DFT results

According to HSE06, CuZn3Ga (space group Cmcm) has a density of states N(E) averaged over approximately EF ± 0.2 eV of 0.172 states/eV per atom.

According to HSE06, MnNiGe(001) (space group Pnma) (t_film = 10.5 Å) has a density of states N(E) averaged over approximately EF ± 0.2 eV of 0.362 states/eV per atom, a spin polarization near EF of -30.72 % and a maximum local spin moment of 4.137 μ_B.

According to r2SCAN, Ca₂Ir₂GaAl(001) (space group C2/c) (t_film = 8.3 Å) has a density of states N(E) averaged over approximately EF ± 0.2 eV of 0.501 states/eV per atom.

At the PBEsol level, the (010) surface of NiCu2Sn4 (space group C2/m) (8.2 Å film) (remark: doubtful) shows a density of states N(E) averaged over approximately EF ± 0.2 eV of 0.498 states/eV per atom.

At the r2SCAN level, SrRuSn₃(100) (space group I4mm) (t_film = 4.8 Å) shows a density of states N(E) averaged over approximately EF ± 0.2 eV of 0.747 states/eV per atom.

According to HSE03+SOC, BaIrIn2 (space group Cmcm) has a density of states N(E) averaged over approximately EF ± 0.2 eV of 0.470 states/eV per atom.

According to PBEsol, Co₃Ni₂Ag(112̄0) (space group P6̄m2) (t_film = 5.1 Å) has a density of states N(E) averaged over approximately EF ± 0.2 eV of 1.189 states/eV per atom, a spin polarization near EF of -70.90 % and a maximum local spin moment of 1.905 μ_B.

At the PBEsol level, VNi₆Ge₆(101̄1) (space group P6/mmm) (t_film = 7.5 Å) shows a density of states N(E) averaged over approximately EF ± 0.2 eV of 0.789 states/eV per atom, a spin polarization near EF of -2.17 % and a maximum local spin moment of 1.372 μ_B.

At the vdW-DF3-opt2 level, Sr₂CuGe₂ (space group C2/m) shows a density of states N(E) averaged over approximately EF ± 0.2 eV of 0.502 states/eV per atom.

At the PBEsol level, Ti₃Pd₂(101) (space group P4/mmm) (t_film = 8.4 Å) shows a density of states N(E) averaged over approximately EF ± 0.2 eV of 1.255 states/eV per atom, a spin polarization near EF of 11.66 % and a maximum local spin moment of 0.960 μ_B.

At the HSE06 level, a (10-10) film of La₃CoAl₃Si₂ (thickness: approx. 12 Å, indexing: ordered cell, substitution: Y for outermost La) shows a density of states N(E) averaged over approximately EF ± 0.2 eV of 0.387 states/eV per atom.

At the HSE06 level, Ba₂SnGe (space group Amm2) shows a density of states N(E) averaged over approximately EF ± 0.2 eV of 0.235 states/eV per atom and an avg. Fermi velocity vF of 4.028 10⁵ m/s.

At the r2SCAN level, L12 Ni₃Fe(311) (t_film = 5.3 Å) shows a density of states N(E) averaged over approximately EF ± 0.2 eV of 0.766 states/eV per atom, a spin polarization near EF of -61.76 % and a maximum local spin moment of 3.312 μ_B.

At the rVV10 level, AgS₂ (space group Fmmm) shows a density of states N(E) averaged over approximately EF ± 0.2 eV of 0.182 states/eV per atom.

According to HISS, Mg₅ZnGa₆(001) (space group Immm) (t_film = 12.7 Å) (remark: doubtful) has a density of states N(E) averaged over approximately EF ± 0.2 eV of 0.288 states/eV per atom.

According to PBEsol, CaMg₅Pt₆(010) (space group Cmmm) (t_film = 12.7 Å) (remark: doubtful) has a density of states N(E) averaged over approximately EF ± 0.2 eV of 0.321 states/eV per atom.